crystal, space group, case, method, result
theta-Al2O3, "C2/m, no. 12", "Mg-Mg pair (Mg_Al–Mg_Al), charge +1, spin 3/2, on the Al site with 4 O at a mean 1.77 Å and the Al site with 6 O at a mean 1.93 Å, about C1 symmetry", DD-PBE0 on HSE06 geometries, net spin on all the Al atoms -0.05 electrons; net spin on all the Mg atoms -0.01 electrons; net spin on all the O atoms 3.06 electrons
wurtzite AlN, P63mc, "Pt on Al's site, charge 0, spin 3/2, about C3v symmetry", HSE06, net spin on all the Al atoms 0.15 electrons; net spin on all the N atoms 1.33 electrons; net spin on all the Pt atoms 1.52 electrons